| compound | symmetry | case | theory | remark | average potential for lithium uptake down to 1.5 V in the random phase approximation [V] |
|---|---|---|---|---|---|
| inverse spinel Mg2SnO4 | Imma | - | the RPA on a reaction (on r2SCAN's orbitals, with some energies from r2SCAN) | from its rivals | 1.92 |
| BiLa3O6 | P2_1/m | reaction: cathode_Li | the RPA on a reaction (on r2SCAN's orbitals, with some energies from r2SCAN) | from its rivals | 1.88 |